Task: estimate the r2SCAN result for the (110) surface of NdThCN (P4/nmm, No. 129).
Answer: specific surface energy 0.85 J m-2

Task: estimate the r2SCAN result for SnGeF₆ (R-3, No. 148).
Answer: E_f -2.55 eV/atom

Q: What does r2SCAN give for vanadium(IV) carbide (P4/mmm, No. 123)?
A: The crystallographic density D_x is 5.72 g/cm^3, the atomisation energy per atom is 6.51 eV/atom and the total DOS at the Fermi energy is 0.581 per eV per atom.
In the lab, VC (Fm-3m) shows a density of 5.77 g/cm³ (specific gravity). In the lab, VC (NaCl type, Fm-3m) shows a cohesive energy of 6.93 eV per atom.

Q: What does r²SCAN+rVV10 give for trirubidium heptaphosphide (P-3, No. 147)?
A: The magnetization M is 0.00 μB per atom.

Task: estimate the r2SCAN result for the (001) surface of Ta3Re2 (I4/mmm).
Answer: workfunction 4.26 eV

Task: estimate the r2SCAN result for the (101) surface of Y₅Ir₄Ge₁₀ (P4/mbm, No. 127).
Answer: specific surface energy 1.48 J m-2

Q: What does r2SCAN give for potassium sulfocyanide (Pbcm, No. 57)?
A: The self-trapping energy for holes is 0.30 eV and the self-trapped hole level depth is 0.96 eV.

Q: What does RPBE give for the (001) surface of Pd3SnGe2 (Pnma) (slab: large)?
A: The RPBE E_ad(CO) is -0.68 eV.

Task: estimate the r2SCAN result for RhCu₇Al₆ (P3m1, No. 156).
Answer: B_0 141 GPa

Task: estimate the r²SCAN+rVV10 result for ScAl₇N₈ (Cm, No. 8).
Answer: E_f -1.66 eV/atom

Task: estimate the derived from a search for surface states (r²SCAN) result for BeGeN₂ (I-42d, No. 122) (remark: may differ on a face or cut of like energy).
Answer: semi-local surface gap normalised to the bulk value, E_g,surf/E_g,bulk 65 %

Q: What does r2SCAN give for the (0001) surface of ZnGe2Te (P-3m1)?
A: The specific surface energy is 0.07 J m-2.

Q: What does r²SCAN+rVV10 give for the (001) surface of RaB2O4 (Pbcn)?
A: The IP is 5.49 eV.

Q: What does HSE06 without dispersion (on r²SCAN+rVV10's structures) give for Cd2Al4Cr3Te12 (C2/m) (scheme: MBD-FI, parts: layers)?
A: The HSE06 exfoliation energy without dispersion correction is -1.7 meV/Å².

Task: estimate the r2SCAN result for Li₄BaAl₆O₁₂ (I-43m, No. 217).
Answer: crystallographic density D_x 2.79 g/cm^3, formation energy ΔE_cp relative to the most competing phases 213 meV atom⁻¹ and atomisation energy per atom 5.65 eV/atom

Q: What does the RPA on formation and cohesion (on r²SCAN's orbitals) give for Ni₂Ga₃ (P-3m1, No. 164)?
A: The ACFDT-RPA formation energy is -0.42 eV/atom and the cohesive energy E_coh from ACFDT-RPA is 3.76 eV/atom.

Task: estimate the r²SCAN, against HSE06's band edges result for Se on Br's site in Sr3SbBr3 (Pmma).
Answer: trap depth of the deepest defect level, relative to the nearest band edge 0.36 eV, acceptor ionization energy 0.36 eV, classical carrier capture barrier ΔE_b 1.08 eV and acceptor-related emission peak energy 1.26 eV

Q: What does r²SCAN+U+rVV10 give for the (20-1) surface of divanadium pentoxide (C2/m, No. 12)?
A: The specific surface energy is 0.50 J m-2.

Task: estimate the r2SCAN result for PdBi₃ (P-3m1, No. 164).
Answer: magnetization M 0.00 μB per atom

Q: What does r²SCAN+rVV10 give for AsS₂ (P2₁, No. 4)?
A: The E_f is -0.12 eV/atom.

Task: estimate the r2SCAN result for In₁₆Sn₁₅TeO₅₆ (R-3m, No. 166).
Answer: crystallographic density D_x 7.11 g/cm^3, formation energy ΔE_cp relative to the most competing phases 105 meV atom⁻¹, atomisation energy per atom 4.56 eV/atom and total DOS at the Fermi energy 0.03 per eV per atom

Q: What does r²SCAN+U give for Y₇HfW₇SiO₃₂ (P1, No. 1) (remark: the magnetic order is undecided)?
A: The largest atom-resolved magnetic moment is 0.45 Bohr magnetons, the magnetic polarization J is 0.14 T and the energy of the lowest non-ferromagnetic order relative to the ferromagnetic state is 0.0 meV per magnetic atom.

Task: estimate the r²SCAN+U+rVV10 result for γ-copper divanadate.
Answer: modulus of rigidity (G) 31 GPa and E-modulus 72 GPa

Q: What does PBEsol give for HfPd₂Ag₂ (Cmcm, No. 63)?
A: The V/N is 16.3 Å³ per atom.

Task: estimate the r2SCAN result for the (20-3) surface of FePd₆ (C2/m, No. 12).
Answer: specific surface energy 1.80 J m-2

Q: What does r2SCAN give for a neutral Hf vacancy in Y2HfS5 (Pnma)?
A: The change in total cell magnetization due to one vacancy is 0.00 Bohr magnetons.

Task: estimate the HSE06 result for In₇GaGe₇O₂₄(CO₄) (P1, No. 1).
Answer: computed VBM–CBM gap 3.45 eV

Task: estimate the r2SCAN result for Cs₄NaSnWO₃F₉ (Pm, No. 6).
Answer: V/N 19.0 Å³ per atom

Q: What does r²SCAN+rVV10 give for Cs₂Nb₃F₉ (C2/m, No. 12)?
A: The modulus of rigidity (G) is 5 GPa and the E-modulus is 14 GPa.

Q: What does r²SCAN+U give for Ni₁₂FeO₁₃ (R-3, No. 148)?
A: The crystallographic density D_x is 6.70 g/cm^3 and the formation energy ΔE_cp relative to the most competing phases is 14 meV atom⁻¹.

Q: What does r²SCAN+rVV10 give for Cd₂GeI₄Cl₂ (P-3m1, No. 164)?
A: The B_0 is 20 GPa.

Q: What does r2SCAN give for Ag3Zn2TaO6 (C2/m)?
A: The V/N is 13.0 Å³ per atom.